First-principles data

crystal; case; theory; remark; result
N adsorbed on Ni/Si-terminated NiSi(010); axes b < a < c, 1.7 N atoms/nm², most stable site; BEEF-vdW on rescaled rev-vdW-DF2 geometries; the same calculation in rev-vdW-DF2 missed its lab check on pure metals; adsorption energy (N taken from gaseous NH3 minus 3/2 H2, negative if exothermic) -0.09 eV
P adsorbed on Si/Ti-terminated Ti5Si3(0001); 2.1 P atoms/nm², most stable site; r²SCAN+rVV10 on rescaled rev-vdW-DF2 geometries; "the same calculation in rev-vdW-DF2 missed its lab check on pure metals; the slab may have a lower magnetic state"; adsorption energy (P taken from gaseous PH3 minus 3/2 H2, negative if exothermic) -2.04 eV
chlorine atom adsorbed on the Si termination of IrSi(011); axes b < a < c, 1.3 Cl atoms/nm², most stable site; r²SCAN+rVV10 on rescaled rev-vdW-DF2 geometries; the same calculation in rev-vdW-DF2 missed its lab check on pure metals; adsorption energy (Cl taken from gaseous HCl minus ½ H2, negative if exothermic) -1.48 eV
atomic O on the Ni-terminated δ-Ni2Si(100) surface; axes b < a < c, 1.9 O atoms/nm², most stable site; BEEF-vdW on rescaled rev-vdW-DF2 geometries; "the same calculation in rev-vdW-DF2 missed its lab check on pure metals; the clean slab may be magnetic"; adsorption energy (O taken from gaseous H2O minus H2, negative if exothermic) -0.27 eV
clean GaAs(111)A-2×2; reaction As4(g) → As4* (adsorption of a growth species), 1.66 nm² cell; RPBE//r²SCAN+rVV10; not checked against measurements; adsorption energy (negative if bound) 0.16 eV
clean AlAs(110) surface; reaction P2(g) → P2* (adsorption of a growth species), 1.36 nm² cell; RPBE//r²SCAN+rVV10; not checked against measurements; adsorption energy (negative if bound) -0.53 eV
lone Ar atom on free-standing graphene with a 90°-rotated C-C bond (Stone-Wales defect); -; HSE06-D3(BJ) on r²SCAN+rVV10 geometries; r2SCAN+rVV10 missed its lab check on the few such cases measured; adsorption energy (in its physisorption well, negative if bound) -0.104 eV
clean InSb(110) surface; reaction As4(g) → As4* (adsorption of a growth species), 1.80 nm² cell; HSE06-D3(BJ)//r²SCAN+rVV10; not checked against measurements; adsorption energy (negative if bound) -1.26 eV
atomic fluorine on Ti(0001); 1.9 F atoms/nm², most stable site; r²SCAN+rVV10 on rescaled rev-vdW-DF2 geometries; "the same calculation in rev-vdW-DF2 missed its lab check on pure metals; magnetic, but relaxed without spin"; adsorption energy (F taken from gaseous HF minus ½ H2, negative if exothermic) -3.29 eV
one H2 molecule on free-standing graphene with a four-atom hole (one C and its three neighbours); -; rev-vdW-DF2 on r²SCAN+rVV10 geometries; r2SCAN+rVV10 missed its lab check on the few such cases measured; adsorption energy (in its physisorption well, negative if bound) -0.056 eV
one CO molecule on free-standing monolayer 1H-MoS2 with a vacancy of one Mo and all its six S neighbours; -; RPBE-D3(0) on r²SCAN+rVV10 geometries; "r2SCAN+rVV10 missed its lab check on the few such cases measured; the molecule can also react with the sheet"; adsorption energy (in its physisorption well, negative if bound) -0.169 eV
atomic Cl on the TiN(100) surface; 1.4 Cl atoms/nm², most stable site; r²SCAN+rVV10 on rescaled rev-vdW-DF2 geometries; the same calculation in rev-vdW-DF2 missed its lab check on pure metals; adsorption energy (Cl taken from gaseous HCl minus ½ H2, negative if exothermic) -1.83 eV
atomic C on the Si-terminated MnP-type RhSi(011) surface; axes b < a < c, 1.3 C atoms/nm², most stable site; r²SCAN+rVV10 on rescaled rev-vdW-DF2 geometries; the same calculation in rev-vdW-DF2 missed its lab check on pure metals; adsorption energy (C taken from gaseous CH4 minus 2 H2, negative if exothermic) 2.98 eV
atomic H on the Mo(100) surface; 1.3 H atoms/nm², most stable site; BEEF-vdW on rescaled rev-vdW-DF2 geometries; the same calculation in rev-vdW-DF2 missed its lab check on pure metals; adsorption energy (H taken from gaseous ½ H2, negative if exothermic) -0.61 eV
atomic phosphorus on W(100); 1.2 P atoms/nm², most stable site; BEEF-vdW on rescaled rev-vdW-DF2 geometries; the same calculation in rev-vdW-DF2 missed its lab check on pure metals; adsorption energy (P taken from gaseous PH3 minus 3/2 H2, negative if exothermic) -3.35 eV